DFT results

formula, method, shortest distance to an Ag atom at the most stable adsorption site [Å], zad − z_top(clean) at the lowest-energy site [Å], Bader partial charge at the energetically preferred site [e], "absolute value of the Hirshfeld-projected spin moment on the adatom, most stable site [μ_B]"
single N atom adsorbed on Ag(100), r²SCAN+rVV10, 2.16, 0.36, -1.01, 0.00